DFT results

Hf2TaNb5 [I4/mmm]
functional: DFT-r2SCAN
DOS at the Fermi level (SOC included): 1.43 per eV per atom
cohesive energy including spin-orbit coupling: 6.36 eV/atom

C10H10FNO3S [P-1]
functional: r2SCAN+rVV10
electron occupation of the 2p subshell per nitrogen atom: 3.6
band center ε_2p − E_VBM of occupied N states: -5.68 eV
electron occupation of the 3p subshell per sulfur atom: 2.7
band center ε_3p − E_VBM of occupied S states: -4.46 eV
electron occupation of the 2p subshell per fluorine atom: 5.3
band center ε_2p − E_VBM of occupied F states: -6.20 eV

CsRb2HgF6 [P21/c]
functional: DFT-r2SCAN
calculated band-gap energy: 0.41 eV

InNb4Te8 [Imm2]
functional: r2SCAN+rVV10
effective mass of holes in the b direction: 1.3 m_0
hole mass parallel to the c-axis: 4.5 m_0
hole effective mass along the a axis: 6.7 m_0

Sc6PdP2S3 [C2/m]
functional: DFT-r2SCAN
calculated band-gap energy: 0.00 eV

Ni4TiGeO8 [F-43m]
functional: r2SCAN+U
first-order pressure coefficient of the electronic gap: 20.7 meV/GPa
calculated hydrostatic deformation potential of the gap (dE_g/dlnV): -4.17 eV
calculated derivative of the smallest direct gap with respect to ln V: -4.17 eV
volume dependence of the magnetic moment, ∂ln m/∂ln V: 0.06
modulus of hydrostatic compression: 201 GPa

Au2InSn3 [Ibam]
functional: DFT-r2SCAN
ε2^inter(0.5 eV): 104
ε2^inter(0.75 eV): 78
ε2^inter(1 eV): 62
ε2^inter(1.25 eV): 49
ε2^inter(1.5 eV): 30
ε2^inter(2 eV): 18

CaAg2PuS4 [I-4m2]
functional: DFT-r2SCAN
unscreened plasma frequency: 1.39 eV
root-mean-square Fermi velocity: 1.81 ×10⁵ m/s
ρ0λ product: 74.5 ×10⁻¹⁶ Ω m²
plasma frequency along the direction where it is lowest: 0.16 eV
maximum plasma frequency: 1.69 eV
figure of merit ρλ along the optimal transport axis: 50.8 ×10⁻¹⁶ Ω m²

ZrCu2As2 [P-3m1]
functional: DFT-r2SCAN
magnitude of the Cu quadrupole coupling constant: 2.68 MHz
position of the highest-frequency peak in the copper NQR spectrum: 1.34 MHz
electric field gradient (EFG) Vzz at arsenic nuclei: 1.34 ×10²¹ V/m²
EFG asymmetry (As): 0.00
magnitude of the As quadrupole coupling constant: 10.0 MHz
position of the highest-frequency peak in the arsenic NQR spectrum: 5.02 MHz

PdBrCl3 [P1]
functional: r2SCAN+rVV10
NN Pd–Cl separation: 2.27 angstrom
distance between nearest bromine atoms: 2.45 angstrom

CaNi2Al9 [I41/amd]
functional: DFT-r2SCAN
DOS at EF: 0.32 per eV per atom

C8H12CdN6O4S2 [P21/c]
functional: r2SCAN+rVV10
calculated min. direct gap: 3.25 eV

FrRb5Zn2O5 [Cm]
functional: DFT-r2SCAN
[101] hole mass: 6.5 m_0
effective mass of holes in the b direction: 18 m_0

Nb2Ni2In [P4/mbm]
functional: DFT-r2SCAN
ε′(633 nm): 6.0
ε″(633 nm): 29

Tb [Im-3m]
functional: DFT-r2SCAN
reflectance dip wavelength: 670 nm
R at the reflectance dip: 46 %

magnesium nitride chloride [R-3m]
functional: DFT-r2SCAN
average Bader charge of Mg: 1.70 e
average Bader charge of N: -2.45 e
average Bader charge of Cl: -0.96 e